* ZnGeAsP (1 1 4) (I2_12_12_1): r²SCAN (remark: may be polar) surface energy per unit area 0.9 J/m^2
* Ti3N (11-23) (R-3c): r²SCAN surface energy per unit area 2.2 J/m^2
* In2Sn (C2/m), (10-1) surface: r2SCAN+rVV10 (remark: perhaps lowered by a distortion) surface energy per unit area 0.5 J/m^2
* Ti4AlSe8 (1 0 0) (F-43m): r²SCAN surface energy per unit area 0.3 J/m^2
* SnCdCu2Te2Se2 (0 0 1) (Fmm2): r²SCAN surface energy per unit area 0.3 J/m^2
* Rh3Y (20-21) (P6_3/mmc): r²SCAN surface energy per unit area 2.0 J/m^2
* Al4CdAs4Se (11-20) (R3m): r²SCAN surface energy per unit area 0.7 J/m^2
* Ba4GaTaO8 (Cmmm), (010) surface: r²SCAN surface energy per unit area 0.5 J/m^2
* Ta3B2 (2 1 1) (P4/mbm): r²SCAN surface energy per unit area 3.4 J/m^2
* MgS2O7 (1 0 1) (P-1): r²SCAN surface energy per unit area 0.3 J/m^2
* ordered SrHf0.25Ti0.75O3 (0 0 1) (Cmmm): r2SCAN+rVV10 surface energy per unit area 1.4 J/m^2
* orthorhombic Co2P (1 0 0): r²SCAN surface energy per unit area 1.9 J/m^2